According to r²SCAN+rVV10, an F atom (bonded to Si of the surface; one of 3 alike) of reacted SF4 (split into FS (on Si) and 3 × F (on Si)) on clean Si(100)-p(2×2) surface with asymmetric dimers (coverage 0.85 per nm²) (remark: other products may be lower) has a d(F–Si_surf) of 1.61 Å and a height above the topmost non-hydrogen atom of the adsorbate-free surface of 1.2 Å.